Calculated properties

Sc3P2Se (P63/mmc) by r²SCAN => elastic constant (C11) 180 GPa, elastic constant (C12) 53.8 GPa, elastic constant (C13) 58.2 GPa, elastic constant (C33) 180 GPa, elastic constant (C44) 77.2 GPa
Rb2SnIBr5 (I4mm) by r2SCAN+rVV10 => electron mass (in the ab plane) 0.35 m_e, electron mass (along c) 0.28 m_e
Ni2FeY (P63/mmc) by r²SCAN => energy of formation -0.24 eV/atom
Sc2Rh2In (Immm) by r²SCAN => shear modulus 33.6 GPa, Young's modulus 92.4 GPa, Poisson ratio 0.38, density 7.32 g/cm³, hydrostatic bulk modulus 122 GPa, universal anisotropy index 1.2
RhSi2O(PO4)3 (P321) by r²SCAN => bulk modulus 47 GPa
Pt3PdLaB (P6/mmm) by r²SCAN => plasma frequency 3.83 eV, rms Fermi velocity 5.53 ×10⁵ m/s, resistivity times mean free path 20.3 ×10⁻¹⁶ Ω m², lowest plasma frequency 2.62 eV, highest plasma frequency 5.51 eV, resistivity times mean free path along best axis 10.8 ×10⁻¹⁶ Ω m²
SnPt3Ba3 (Cmcm) by r²SCAN => states at the Fermi level 0.65 per eV per atom
Eu2OCl3 (C2/m) by r²SCAN => nearest neighbours (Eu–O) 2.32 Å, nearest neighbours (Eu–Cl) 2.80 Å
PtNiHf2 (P21/m) by r²SCAN => volume 17.4 Å³/atom
CrV4Ti (P4/mmm) by r²SCAN => wavelength (dip in reflectance) 580 nm, reflectance (dip in reflectance) 52 %
YBiP2O8 (I-4m2) by HSE06 => theoretical least direct gap 6.24 eV, theoretical band gap with spin-orbit coupling 4.96 eV, theoretical least direct gap with spin-orbit coupling 5.04 eV
TlPuGeS3 (P21/m) by HSE06 => theoretical band gap 1.48 eV
SnBaTe3 (C2/m) by r2SCAN+SOC => r2SCAN gap with the coupling 0.63 eV
Rh2NiMg3 (Cmmm) by r²SCAN => mean Bader charge (Mg) 1.58 e, mean Bader charge (Ni) -1.15 e, mean Bader charge (Rh) -1.79 e
CoCaF5 (C2/c) by HSE06 => theoretical band gap 4.37 eV
InSc6Si2 (Immm) by r²SCAN => resistivity times mean free path along worst axis 55.2 ×10⁻¹⁶ Ω m², spin polarisation of current 9 %